Computed values

Task: estimate the r2SCAN result for a Ga atom (bonded to 4 O; to 5 O without the defect; 2.49 Å from the defect) at an O vacancy (charge 0; the missing O was bonded to 1 In, 2 Ga and 1 Zn; nearest metals Ga at 1.6 Å, In at 1.7 Å, Ga at 2.5 Å, Zn at 2.6 Å and In at 3.8 Å) in amorphous phase of In-Ga-Zn-O with 1:2:1 cation stoichiometry (remark: not checked against measurements; a learned potential made the glass; with the core hole its sign may differ).
Answer: Ga 1s BE shift (initial state only) vs. mean Ga BE of the defect-free film 0.14 eV and ΔEB(Ga 1s, initial state) with respect to the same site in the defect-free cell 0.03 eV

Q: What does r2SCAN give for a Ga atom (bonded to 4 O; to 6 O without the defect; 2.14 Å from the defect) at an O vacancy holding one H (charge +1; as H on metal; the missing O was bonded to 2 In, 1 Ga and 1 Zn; nearest metals In at 2.1 Å, Ga at 2.1 Å, In at 2.2 Å, Zn at 2.4 Å and Zn at 3.4 Å) in amorphous In-Ga-Zn oxide (In:Ga:Zn = 4:1:1) (remark: not checked against measurements; a learned potential made the glass; without the cell's charged background, about 0.2 eV higher per unit of positive charge; with the core hole its sign may differ)?
A: The Ga 1s BE shift (initial state only) vs. mean Ga BE of the defect-free film is 0.50 eV and the ΔEB(Ga 1s, initial state) with respect to the same site in the defect-free cell is 0.64 eV.

Q: What does r2SCAN give for a Ga atom (bonded to 4 O; 2.77 Å from the defect) at an O vacancy (charge +2; the missing O was bonded to 1 In, 1 Ga and 2 Zn; nearest metals Zn at 1.9 Å, In at 2.4 Å, Zn at 2.8 Å, Ga at 2.8 Å and Ga at 3.6 Å) in amorphous In-Ga-Zn oxide (In:Ga:Zn = 2:1:1) (remark: not checked against measurements; a learned potential made the glass; includes a lasting rearrangement of the glass; without the cell's charged background, about 0.2 eV higher per unit of positive charge; with the core hole its sign may differ)?
A: The Ga 1s BE shift (initial state only) vs. mean Ga BE of the defect-free film is 0.59 eV and the ΔEB(Ga 1s, initial state) with respect to the same site in the defect-free cell is 0.40 eV.

Q: What does r2SCAN give for a Ga atom (bonded to 4 O; 3.61 Å from the defect) at an O vacancy holding one H (charge -1; as H on metal; the missing O was bonded to 3 In and 1 Zn; nearest metals In at 1.7 Å, Zn at 2.0 Å, In at 2.5 Å, In at 2.7 Å and In at 2.8 Å) in low-density amorphous structure of InGaZnO4 at 5.53 grams per cubic centimetre (remark: not checked against measurements; a learned potential made the glass; it may ionize in a larger cell; metals trap two of the electrons, and in HSE06 such forms are almost never as stable as charge +1; without the cell's charged background, about 0.2 eV higher per unit of positive charge; with the core hole its sign may differ)?
A: The Ga 1s BE shift (initial state only) vs. mean Ga BE of the defect-free film is 0.23 eV and the ΔEB(Ga 1s, initial state) with respect to the same site in the defect-free cell is -0.02 eV.

Q: What does r2SCAN give for a Ga atom (bonded to 5 O; 3.05 Å from the defect) at interstitial H (charge +1; as a hydroxyl; nearest metals Ga at 2.4 Å, Ga at 2.7 Å, In at 2.7 Å, Zn at 2.8 Å and Ga at 2.9 Å) in amorphous phase of In-Ga-Zn-O with 2:3:1 cation stoichiometry (remark: not checked against measurements; a learned potential made the glass; without the cell's charged background, about 0.2 eV higher per unit of positive charge; with the core hole its sign may differ)?
A: The Ga 1s BE shift (initial state only) vs. mean Ga BE of the defect-free film is 0.04 eV and the ΔEB(Ga 1s, initial state) with respect to the same site in the defect-free cell is 0.10 eV.

Task: estimate the r2SCAN result for a Ga atom (bonded to 5 O; 3.97 Å from the defect) at an O vacancy (charge +2; the missing O was bonded to 3 Ga; nearest metals Ga at 2.1 Å, Ga at 2.1 Å, Ga at 2.3 Å, Ga at 2.7 Å and Ga at 3.1 Å) in a-Ga2O3 (remark: not checked against measurements; a learned potential made the glass; without the cell's charged background, about 0.2 eV higher per unit of positive charge; with the core hole its sign may differ).
Answer: Ga 1s BE shift (initial state only) vs. mean Ga BE of the defect-free film 0.51 eV and ΔEB(Ga 1s, initial state) with respect to the same site in the defect-free cell -0.03 eV

Q: What does r2SCAN give for a Ga atom (with a share of the trapped electrons; neighbours O at 1.90, 2.01 and 2.06 Å; nearest metal Zn at 2.57 Å; 1.47 Å from the defect) at an O vacancy (charge 0; the missing O was bonded to 1 Ga and 2 Zn; nearest metals Ga at 1.5 Å, Zn at 1.6 Å, Zn at 2.0 Å, Ga at 3.1 Å and Zn at 3.6 Å) in a-GaZnO (Ga:Zn = 1:2) (remark: not checked against measurements; a learned potential made the glass; with the core hole its sign may differ)?
A: The Ga 1s BE shift (initial state only) vs. mean Ga BE of the defect-free film is 0.45 eV and the ΔEB(Ga 1s, initial state) with respect to the same site in the defect-free cell is 0.22 eV.

Task: estimate the r2SCAN result for a Ga atom (bonded to 4 O; 3.70 Å from the defect) at an O vacancy holding one H (charge +1; as H on metal; the missing O was bonded to 3 In and 1 Zn; nearest metals Zn at 1.8 Å, In at 2.1 Å, In at 2.5 Å, In at 2.6 Å and Zn at 3.6 Å) in amorphous phase of In-Ga-Zn-O with 3:1:2 cation stoichiometry (remark: not checked against measurements; a learned potential made the glass; without the cell's charged background, about 0.2 eV higher per unit of positive charge; with the core hole its sign may differ).
Answer: Ga 1s BE shift (initial state only) vs. mean Ga BE of the defect-free film 0.11 eV and ΔEB(Ga 1s, initial state) with respect to the same site in the defect-free cell 0.16 eV